DFT results

Q: What does B3LYP-D4/C-PCM give for the second TS of hydrolytic Si–N bond scission by H2O in aqueous SiF$_3$-NHSi(CH$_3$)$_3$ (a molecular model of SiCN) (3 further explicit waters, in pure water, associative path; at this point: H transfer)?
A: The interatomic distance r(Si-N) for the bond to the departing group is 1.728 Å and the imag. freq. (abs. value) is 281 1/cm.

Q: What does r2SCAN meta-GGA give for a pair made of a Hf atom occupying a Zr lattice site and a Hf atom occupying a Zr lattice site in m-ZrO$_2$ (net charge 0 e)?
A: The average Bader charge of 2 Zr atoms 5.0 Å from the defect center is 2.66 e.

Q: What does r2SCAN meta-GGA give for an O atom (bonded to 4 In; 3.31 Å from the defect) at interstitial H (charge +1; as a hydroxyl; nearest metals In at 2.5 Å, In at 2.6 Å, Zn at 2.6 Å, In at 2.7 Å and Zn at 2.7 Å) in amorphous In-Ga-Zn oxide (In:Ga:Zn = 5:1:3) (remark: not checked against measurements; a learned potential made the glass; without the cell's charged background, about 0.2 eV higher per unit of positive charge; with the core hole its sign may differ)?
A: The initial-state contribution to the O 1s binding energy shift from the average over O atoms in the defect-free film is 0.32 eV and the initial-state O 1s core-level shift (CLS) from the same atom's binding energy in the pristine structure is 0.27 eV.

Q: What does HSE06 ΔSCF on r2SCAN+rVV10 geometries give for a C atom (bonded to H and 3 F) of intact adsorbed CHF3 on bare monoclinic-phase HfO$_2$ (-111) substrate (surface coverage 0.76 nm⁻²) (remark: not checked against measurements; less sure, as electrons probably drifted into a level that the hole pulls down)?
A: The C 1s XPS chemical shift with respect to C bound to H and 3 F in gas-phase CHF$_3$ is -1.07 eV.

Task: estimate the GGA-PBEsol result for the band of the Ga-O stretch of OH bonded to Ga and Mo (one mode per cell) at the reacting site after the step O-H* + MoO2Cl2 → O-MoO2Cl* + HCl on amorphous InGaZnO$_4$ surface carrying 6.9 × 10¹⁴ OH/cm² (supercell cross-section 1.2 nm²) (remark: such values missed their lab check in r2SCAN+rVV10; one small patch, and a learned potential made the glass; the product may have lower forms).
Answer: band position (harmonic approximation) 564 1/cm

Task: estimate the r2SCAN meta-GGA result for an Mg atom inserted into amorphous Cu$_{50}$Zr$_{50}$ (starting positions at the largest voids, after relaxation, mean over sites) (remark: not checked against measurements; a learned potential made the glass).
Answer: solution energy relative to bulk Mg 0.82 eV and solution energy at the transition state of the lowest-barrier hop (bulk Mg reference) 1.55 eV

Q: What does HSE06 hybrid DFT give for a pair made of a F atom occupying an O lattice site and a Hf atom occupying an Y lattice site in cubic Y$_2$O$_3$ (charge -1, spin 1/2, on the Y site with 6 O at a mean 2.28 Å, about C1 symmetry, nucleus: Y with 5 O at 2.22 to 2.36 Å and 1 F at 2.32 Å, with the most spin)?
A: The Voronoi spin population of the atom is 0.204 electrons, the integrated s spin density inside the atomic PAW sphere is 0.013 electrons, the p-projected spin magnetization within the atom's PAW sphere is 0.026 electrons, the integrated d spin density inside the atomic PAW sphere is 0.105 electrons and the f-orbital spin population in the atom's PAW sphere is 0.003 electrons.

Task: estimate the rev-vdW-DF2 result for Al(N(CH3)3) adsorbed on Rh(111) precovered with 9.9 AlCl per nm² (cell cross-section 1.01 nm^2) (remark: the surface itself rearranges; the layer rearranges into a higher form than its reference, and a lower one may exist; an adsorbed state may be short-lived).
Answer: shortest Al–Rh bond length between adsorbate and surface 2.46 Å and C-N bond length of the adsorbed species 1.49 Å

Task: estimate the r2SCAN meta-GGA result for a Zn atom (with a share of the trapped electrons; neighbours O at 2.00, 2.02 and 2.09 Å; nearest metal In at 2.70 Å; 4.98 Å from the defect) at interstitial H (charge -1; as a hydroxyl; nearest metals Zn at 2.5 Å, Zn at 2.5 Å, In at 2.7 Å, Ga at 2.7 Å and Zn at 3.2 Å) in a-InGaZnO (In:Ga:Zn = 2:1:3) (remark: not checked against measurements; a learned potential made the glass; it may ionize in a larger cell; metals trap two of the electrons, and in HSE06 such forms are almost never as stable as charge +1; without the cell's charged background, about 0.2 eV higher per unit of positive charge; with the core hole its sign may differ).
Answer: initial-state contribution to the Zn 1s binding energy shift from the average over Zn atoms in the defect-free film 0.40 eV and initial-state Zn 1s core-level shift (CLS) from the same atom's binding energy in the pristine structure 0.35 eV

Task: estimate the RPBE//r2SCAN+rVV10 result for the etch step (*O)2(*S)SiF + HF(g) + NH3(g) → (*O)(*S)SiF2 + *OH + NH3(g) (HF breaking the Si-O back bond, with NH3 as the proton's relay; S in place of one of the site's O neighbours) on α-cristobalite SiO2(101) with 4.9 single silanols per nm² (1.63 nm² cell) (remark: r2SCAN+rVV10 missed its lab check on barriers; a higher saddle may lie on the way; the saddle covers only a later part of the step).
Answer: forward activation barrier starting from the adsorbed reactant 1.39 eV and TS energy relative to separated reactants 0.41 eV

Q: What does RPBE//rev-vdW-DF2 give for CO* ⟶ C* + O* on NiAl(100) with Al termination?
A: The activation energy from the adsorbed reactant is 0.46 eV and the transition-state energy referenced to the vapour-phase reactant is -0.64 eV.

Q: What does r2SCAN+rVV10 + harmonic transition-state theory on rescaled rev-vdW-DF2 geometries and vibrations give for B in-diffusion at Al/Ru-terminated RuAl(110) (1.3 × 10¹⁴ B atoms/cm², from the preferred adsorption site to the preferred site up to 2.15 Å below the surface) (remark: not checked against measurements; the slab may have a lower magnetic state)?
A: The log₁₀ k (T = 200 °C, k in s⁻¹) is 2.5, the log₁₀ k (T = 300 °C, k in s⁻¹) is 4.3 and the log₁₀ k (T = 400 °C, k in s⁻¹) is 5.6.

Q: What does LAK on r2SCAN geometries give for InGaZnO$_4$ (R3m) doped with tantalum to 4.9×10²⁰ atoms/cm³ (4% of the indium sites) (Ga/Zn layer-ordered crystal, periodic neutral dopants, pristine r2SCAN cell, no SOC) (remark: the same calculation in HSE06 missed its lab check; the Fermi level is uncertain)?
A: The E$_F$ relative to the VB edge is 2.992 eV and the increase in the optical absorption threshold energy is 1.024 eV.

Task: estimate the r2SCAN meta-GGA result for an As atom occupying an O lattice site in bixbyite In$_2$O$_3$ (total magnetic moment 0 μB for q = +5 and 1 μB for q = +4, metastable configuration at q = +5) (remark: it has rearranged away from the named sites; one charge is never the lowest (negative U); an unsure charge correction; one vibration describes it poorly; from an extrapolated curve; such values missed their lab check).
Answer: Huang–Rhys factor on the q = +4 potential energy surface, starting from the q = +5 structure 54

Task: estimate the PBEsol on HSE06 geometries result for Zr on Al's site next to interstitial N in wurtzite AlN [P63mc] (charge +1, spin 1/2, about C1 symmetry).
Answer: integrated spin density summed over all Al sites 0.08 electrons, integrated spin density summed over all N sites 0.93 electrons and integrated spin density summed over all Zr sites -0.01 electrons

Q: What does RPBE give for Zn diffusion along the coincidence interface of Cu(111) with C-terminated 3C-SiC(-1-1-1) (commensurate 13:9 interface supercell, rotated 13.9°, SiC strained -1.4%/-1.4%) (remark: the same calculation in r2SCAN missed its lab check; an idealized interface)?
A: The ΔE for moving the solute from its most stable bulk Cu site to the segregation site (negative = downhill) is -0.07 eV.

Task: estimate the ωB97X-D3(BJ) result for the gas-phase protonolysis TS for SiHI$_2$CH$_3$ + HI → SiHI$_3$ + CH$_4$ (singlet-state reaction).
Answer: unsigned imaginary frequency ν$_i$ 384 1/cm, Si–H bond length (additional bond between the reactants) 1.78 Å, Mayer bond index of the additional Si–H bond joining the two reactants 0.21 and Hirshfeld fragment charge (first reactant) 0.26 e

Q: What does ωB97M-V/C-PCM//B3LYP-D4 give for the aqueous cleavage of the Ge-Ge bond of GeH2(GeH3)-GeH3 (a cluster model of germanium) by HF (1 further explicit water, etchant at 1 mol/L, direct path with no adduct) (remark: this method missed its lab check; the change with temperature is unreliable; ωB97M-V's barriers for Ge and SiGe are far above those from measured etch rates)?
A: The base-10 logarithm of the per-bond Eyring rate in s⁻¹ at 80 °C and an etchant concentration of 1 mol L⁻¹ is -21.7.

Task: estimate the r2SCAN+rVV10 result for the removal of one surface atom as CF2(g) on diamond(111), with one H on each top C atom, after replacing 13.7 H per nm² by F (0.88 nm^2 surface supercell) (remark: not checked against measurements; an upper bound).
Answer: removal energy at the easiest site found, with any ligands taken from the surface 8.36 eV

Q: What does r2SCAN on r2SCAN+rVV10 geometries give for a surface W atom (bonded to 10 W, and to C of the adsorbate; level with the adsorbate-free surface's top heavy atom) beside intact adsorbed Ta(NMe2)5 on bare W(110) (coverage 0.88 per nm²) (remark: partly dissociated, with a bond stretched by over 18%; at best metastable, as a reacted form is lower)?
A: The ground-state Bader charge of W is 0.05 e and the Bader charge on core-ionised W, counting the hole's positive charge is -0.53 e.

Q: What does RPBE ΔSCF on r2SCAN+rVV10 geometries give for a C atom (bonded to 3 H and C) of intact adsorbed EtSH on clean Ta(110) surface (surface coverage 0.81 nm⁻²) (remark: its lab check passed, but had no case like this; at best metastable, as a reacted form is lower; a charge-transfer final state, so the main line may lie higher)?
A: The C 1s binding energy (referenced to the Fermi level, calibrated to one measured line) is 285.21 eV.

Task: estimate the r2SCAN+rVV10 result for a Cl atom (bonded to 3 Ir of the surface) of the adsorbed product of the step WCl5 → WCl4* + Cl* on clean Ir(111) surface (surface coverage 0.98 nm⁻²) (remark: the product may have lower forms).
Answer: min. Cl-Ir bond length (to surface) 2.43 Å, length of the longest bond from chlorine to surface iridium 2.55 Å and vertical position with respect to the top non-H surface atom prior to adsorption 1.9 Å

Q: What does HSE06 on r2SCAN geometries give for a Ga atom (bonded to 5 O; 3.90 Å from the defect) at an O vacancy with one H 3.3 Å away (charge -1; as H on metal; the missing O was bonded to 3 In and 1 Zn; the metals nearest to the vacant site are In at 1.7 Å, In at 2.1 Å, In at 2.5 Å, In at 2.7 Å and Zn at 3.7 Å) in a-InGaZnO (In:Ga:Zn = 3:1:2) (remark: such values missed their lab check; a learned potential made the glass; it may ionize in a larger cell; metals trap two of the electrons, and in HSE06 such forms are almost never as stable as charge +1)?
A: The ⁷¹Ga quadrupole coupling C_Q (eQV_zz/h) is -20.9 MHz.

Q: What does HSE06-D3(BJ)//r2SCAN+rVV10 give for the reaction Si-H* + In(acac)3 → Si-In(acac)2* + Hacac (ligand exchange on a hydrogen-ended surface) on Si(100)-(2×1), with one H on each dimer atom (1.18 nm² cell) (remark: crowded by its periodic images; its k-points omit Γ, so the gap may be too wide)?
A: The theoretical E$_{LUMO}$ − E$_{HOMO}$ of the thin slab in the TS configuration (surface states counted) is 2.11 eV.